Simulation summary

compound, symmetry, system, method, remark, result
hydroxyl-covered (0001) face of alpha-Al2O3 bearing 15.3 bridged OH groups per square nanometre, -, "W atom (in Cl3W; bonded to 3 Cl, and to 3 O of the surface) of the adsorbed product of the step O-H* + O-WCl4* → (O)2WCl3* + HCl (earlier: WCl5 binds at O-H and loses Cl as HCl), adsorbed at an areal density of 0.73/nm²", r2SCAN on r2SCAN+rVV10 geometries, "the product may have lower forms; less sure, as electrons probably drifted into a level that the hole pulls down", q_Bader(W) with the core hole (hole charge included) 2.34 e; local spin moment ms(W) with the core hole present 0.76 μ_B; adsorbate Bader electron gain in the core-hole state (overstates charge transfer) 0.64
gas-phase protolysis MnCp2 + HBr → MnCpBr + CpH, -, -, PBE0-D3(BJ)//ωB97X-D3(BJ), the same calculation in ωB97M-V missed its lab check on activation energies; a ground state's spin is unsure, "activation enthalpy at 298 K (from separated reactants, sextet path) -2.8 kJ/mol"
interstitial-type O defect near the boundary of non-crystalline HfO2 on non-crystalline InGaZnO4, -, "5.9 Å into the amorphous InGaZnO4 from interface 2, bonded to 1 In + 1 O + 1 Zn at charge 0, bonded to 1 Ga + 1 In + 1 Zn at charge -2, Fermi level at the VBM of amorphous InGaZnO4, against O2 molecules", HSE06, one site in one model; not checked against measurements, E^f (q = 0) 0.85 eV
Mg substituting for Al at the (211) twin boundary in θ-CuAl2, -, "substituting for Al 1.5 Å from the boundary plane, one solute atom per 0.74 nm²", r2SCAN, not checked against measurements, "solute binding energy relative to a substitutional site in bulk CuAl2, negative if bound -0.11 eV"
fragmentation of surface-bound Ru(CO)5 into surface-bound Ru(CO)4 and CO on the (0001) face of ruthenium initially covered by 3.8 CO/nm², -, simulation cell of 1.59 nm² in the surface plane, RPBE//rev-vdW-DF2, a ligand is bound by another atom than usual; it may split as it lands; the saddle is mainly another motion than the bond's breaking; the top lies below the separated reactants or products, activation energy from the adsorbed reactant -0.30 eV
gas-phase reaction RhCp(CO)(NCMe) → RhCp(CO) + MeCN, -, NCMe: acetonitrile, a collision-limit estimate on CCSD(T)//PBE0-D3(BJ), not checked against measurements; a ground state's spin is unsure, log10 of the upper-bound first-order rate constant (s⁻¹) in the high-pressure limit at 200 °C 2.8
cleavage of Al(C2H5)3F* into Al(C2H5)3* + F* on a D0₂₃ ZrAl3(110) slab terminated by Al, -, -, rev-vdW-DF2, this method puts whole depositions too far uphill, "reaction energy E_rxn, non-interacting separate adsorbates -0.05 eV"
"amorphous multicomponent oxide with In, Ga and Zn cations in a mole ratio of 1:3:6", -, "Ga atom (bonded to 4 O; 3.56 Å from the defect) at interstitial H (charge -1; as H on metal; nearest metals Zn at 1.7 Å, Zn at 1.7 Å, Zn at 3.1 Å, Zn at 3.1 Å and Zn at 3.3 Å)", LAK on r2SCAN geometries, such values missed their lab check; a learned potential made the glass; usually not the lowest form at this charge, ⁷¹Ga quadrupole coupling constant (C_Q) 18.1 MHz
amorphous indium gallium oxide with an atomic In:Ga ratio of 1:5, -, "O atom (bonded to 3 Ga; 2.85 Å from the defect) at an O vacancy (charge 0; the missing O was bonded to 3 Ga; nearest metals Ga at 1.4 Å, Ga at 1.7 Å, Ga at 2.1 Å, Ga at 3.1 Å and Ga at 3.6 Å)", LAK on r2SCAN geometries, such values missed their lab check; a learned potential made the glass, ¹⁷O quadrupolar coupling constant C_Q 4.68 MHz
trigonal Ni2Al3, "P-3m1, trigonal", "Ni-site Bi (Bi_Ni), chemical-potential range limited by precipitation of the pure elements or by vacancies forming spontaneously, without other compounds as competing phases", RPBE on r2SCAN geometries, not checked against measurements, "solution energy of Bi under Ni-rich conditions, relative to bulk Bi 4.46 eV; solution energy of Bi under Al-rich conditions, relative to bulk Bi 2.97 eV"
hexagonal Ge3N4 (germanium nitride), "P6_3/m, hexagonal", "structure type β-Si3N4, tensile axis ∥ [0001], other σij = 0", r2SCAN, -, d(Ge–N) of the most stretched bond at tensile strain ε = 12.5% 1.949 Å; d(Ge–N) of the most stretched bond at tensile strain ε = 15% 1.972 Å; d(Ge–N) of the most stretched bond at tensile strain ε = 17.5% 1.995 Å; d(Ge–N) of the most stretched bond at tensile strain ε = 20% 2.014 Å; d(Ge–N) of the most stretched bond at tensile strain ε = 22.5% 2.034 Å; d(Ge–N) of the most stretched bond at tensile strain ε = 25% 2.055 Å
β-gallium oxide, -, "S–vacancy defect pair (S_O–Va_O), charge +1, spin 1/2, on the O site with 3 Ga at a mean 1.91 Å and the O site with 3 Ga at a mean 1.91 Å, about C1 symmetry, nucleus: Ga with 5 O at 1.90 to 2.05 Å, 3.43 Å from the atom with the most spin", PBEsol on HSE06 geometries, this charge is never the stable one, nuclear quadrupole coupling constant (NQCC) of gallium-69 26.8 MHz; Voronoi spin population of the atom 0.096 electrons
the reaction AlH(CH3)2* → Al(CH3)2* + H* on Al-terminated RuAl(100) precovered with 2.5 (EtCp) per nm², -, 1.61 nm² cell, r2SCAN+rVV10//rev-vdW-DF2, "the same calculation in rev-vdW-DF2 missed its lab check on clean surfaces' barriers; the layer rearranges into a higher form than its reference, and a lower one may exist; an adsorbed state may be short-lived; the search may have missed a lower arrangement of the layer", reverse reaction barrier with respect to separately adsorbed products 0.28 eV
diamond(111) with one C–H bond at each surface C atom, -, "those unreacted C-H bonds that were held in place (12 per cell) around the step C-H* + SiMe3(NMe2) → C-SiMe3* + HNMe2, lateral cell size 0.9 nm²", finite-field PBEsol, not checked against measurements; the product may have lower forms; each bond is taken as a local mode, "ΣI_IR of their stretches (after the step, E ∥ surface normal) 119 km/mol"
polar orthorhombic (Pca21) Hf0.5Zr0.5O2 with Y on 12.5% of the cation sites and compensating vacancies on 3.12% of the O sites, -, "clamped to the polar phase's (001) plane at +2% biaxial strain, in its own lowest orientation, one quasi-random Hf14Zr14Y4O62 cell", r2SCAN+rVV10, not checked against measurements, ΔE relative to the polar Pca2_1 film -16.2 meV per formula unit
"a rearranged form of hydroxylated tetragonal SrTiO3(001), SrO-ended, with OH that bridge two Sr and lattice OH, after adsorbing 6.6 HF per nm²", -, 1.21 nm² cell, r2SCAN+rVV10, "a rebuilt layer, which a real surface needn't reach", "mean net atomic charge (Bader) before modification, surface Ti that gains 1 added F neighbors 2.33 e; final-state mean Bader charge of surface titanium bonded to 1 added F 2.32 e; initial mean bond distance to back-bonded O neighbors, intact bonds, for surface Ti that takes up 1 added F 1.930 Å; mean bond distance from surface Ti carrying 1 added F to its back-bonded O neighbors, intact bonds, after modification 1.920 Å"
amorphous indium zinc oxide with an atomic In:Zn ratio of 1:2, -, "Zn atom (bonded to 4 O; 3.67 Å from the defect) at an O vacancy (charge +2; the missing O was bonded to 4 Zn; nearest metals Zn at 2.0 Å, Zn at 2.4 Å, Zn at 2.8 Å, Zn at 2.8 Å and Zn at 3.1 Å)", HSE06 on r2SCAN geometries, such values missed their lab check; a learned potential made the glass; includes a lasting rearrangement of the glass, zinc-67 quadrupolar coupling C_Q 21.5 MHz
amorphous In-Ga-Zn oxide (In:Ga:Zn = 2:3:1), -, "O atom (bonded to 2 In and 1 Ga; 3.89 Å from the defect) at an O vacancy (charge +2; the missing O was bonded to 4 In; nearest metals In at 2.0 Å, In at 2.3 Å, In at 2.3 Å, In at 2.4 Å and Ga at 3.8 Å)", r2SCAN, "not checked against measurements; a learned potential made the glass; includes a lasting rearrangement of the glass; without the cell's charged background, about 0.2 eV higher per unit of positive charge; with the core hole its sign may differ", initial-state O 1s binding energy relative to the average for oxygen in the defect-free film 0.01 eV; change in the atom's initial-state O 1s binding energy on introducing the defect 0.19 eV
clean (2 × 1) Si(001) surface, -, "band of the rock of GeH2 bonded to Ge (mixed with the wag of H bonded to Ge and Si; rock of GeH2 bonded to two Ge; one mode per cell) at the reacting site after the step Ge2H6(g) → Ge2H5* + H* (at the two atoms of one dimer (bare Ge and bare Ge)), lateral cell size 2.4 nm²", r2SCAN+rVV10, not checked against measurements; the product may have lower forms, infrared band strength per cell for out-of-plane polarisation 0.2 km/mol
bare Ir(111), -, "ordered monolayer of the phosphonic acid C6H2F5O3P (R-PO(OH)2 → RPO3H* + ½ H2, R = pentafluorophenyl)", r2SCAN+rVV10 on rev-vdW-DF2 geometries, this kind of calculation missed its lab check, "optimal packing density among 2.62, 3.14 and 3.93 (lowest energy per molecule) 3.93 molecules/nm²"
(101)-oriented α-cristobalite SiO2 with 2.4 O–TMS and 2.4 OH surface groups per 100 Å², -, "band of the Si-O stretch of OH bonded to Si (one mode per cell) at the reacting site after the step O-H* + HfCl4 → O-HfCl3* + HCl, lateral cell size 1.6 nm²", r2SCAN+rVV10, not checked against measurements; one of several forms of this termination; the product may have lower forms, infrared band strength per cell for out-of-plane polarisation 10 km/mol
cubic TaN (tantalum nitride), "Fm-3m, cubic", "free-standing [110] NW (diameter 0.42 nm), wire stoichiometry Ta2N2, 4 atoms in the 1D unit cell", r2SCAN, -, N_broken/N_bulk for bonds no longer than 2.64 Å in the ideal cut 50 %; share of atoms with fewer nearest neighbours than in the bulk (ideal cut) 100 %
α-quartz GeO2, P3121, "F on O's site next to Si on Ge's site, charge +1, atom: O with 1 Si at 1.62 Å and 1 Ge at 1.74 Å, 1.6 Å from the defect", HSE06 ΔSCF on r2SCAN geometries, such values missed their lab check, ΔBE(O 1s) vs. defect-free bulk 0.64 eV
TiN(001)/a-Al2O3/TiN(001) MIM structure with 5.2 added oxygen atoms per nm², -, added O atom (bonded to 6 Ti at 2.17 to 2.21 Å; 4.3 Å into the electrode from the electrode's outer plane) at O on N's site (4.3 Å into the electrode from the electrode's outer plane) in a stack, r2SCAN, "one small model of the interface; the stack has a lower, rebuilt form", topological (Bader) charge of O in the ground state -1.47 e
an N vacancy with added H near the interface of Si3N4 on the polar faces of GaN, -, "1.5 Å into the amorphous Si3N4 from interface 1, the Ga face, (0001), of GaN against Si3N4", HSE06, one site in one model; the passivant doesn't stay bonded at the defect; the defect moves or rebonds away from this site, "net spin polarization N↑ − N↓ in charge state +2 0.00 μ_B; distance from the H atom to its nearest bonded neighbor, N, in the +2 charge state 1.040 Å; Q(H) from IAO analysis, charge state +2 0.31 e"
monoclinic zirconia, -, "Nb–vacancy defect pair (Nb_Zr–Va_O), charge state -1, S = 1, O site with 4 Zr neighbors at 2.21 Å on average, approximate C1 symmetry", DD-PBE0 on HSE06 geometries, -, spin population summed over all Nb atoms 1.44 electrons; spin population summed over all O atoms 0.40 electrons; spin population summed over all Zr atoms 0.15 electrons
2H-molybdenum disulfide, -, "Cl–P defect pair (Cl_S–P_S), 2H polytype, at the measured lattice, charge 0, atom: P with 3 Mo at 2.43 Å, part of the defect", r2SCAN, -, QTAIM atomic charge of P in the ground state -0.40 e
amorphous gallium zinc oxide with an atomic Ga:Zn ratio of 1:2, -, metal with a share of the trapped electrons at an O vacancy (charge 0), HSE06 ΔSCF on r2SCAN geometries, not checked against measurements; a learned potential made the glass; some sites include a lasting rearrangement of the glass, "Ga 2p BE shift vs. the defect-free film's Ga mean (average of 27 Ga sites) -0.39 eV; Ga 2p BE shift vs. the defect-free film's Ga mean (lowest of 27 Ga sites) -1.18 eV; Ga 2p chemical shift with respect to the average Ga 2p binding energy in the defect-free film, highest of 27 sites where that atom is gallium 0.05 eV; 1-sigma scatter of the Ga 2p core-electron binding energy shift (ΔCEBE) across 27 sites where the atom concerned is gallium 0.31 eV; average Ga 2p chemical shift for gallium bonded to 3 O (24 sites, relative to the mean gallium binding energy in the defect-free film) -0.43 eV; average Ga 2p chemical shift for gallium bonded to 4 O (3 sites, relative to the mean gallium binding energy in the defect-free film) -0.05 eV"
trigonal Cu2Al3, "P-3m1, trigonal", "free-standing (11-20) nanofilm (thickness 0.2 nm), 1-atomic-layer slab", r2SCAN, -, DOS at EF 0.573 states/(eV atom)
diffusive transport of platinum in the bulk of copper, -, -, RPBE, the same calculation in r2SCAN missed its lab check, energy difference between substitutional Pt and the most stable state of Pt there 0.00 eV; excess energy of the Pt_Cu–V_Cu defect complex over the most favorable Pt state there 0.96 eV
"intermediate in the aqueous cleavage of the Si-C bond of SiF3-CH=CH2 (a cluster model of a low-k film, as made or after a plasma) by HF", -, "3 further explicit waters, etchant at 1 mol/L, associative path; at this point: adduct", ωB97M-V/SMD//B3LYP-D4, -, WBI of the Si–C bond to the leaving group 0.76; intrinsic atomic orbital (IAO) charge on the Si center 1.94 e; leaving-carbon IAO charge -0.63 e
amorphous Zn2SiO4 with one added Mo atom, -, "net charge +4, Fermi energy at midgap, cell average over ground-state sites", PBEsol on r2SCAN geometries, not checked against measurements; a learned potential made the glass, E_sol (ref. bulk Mo) 0.27 eV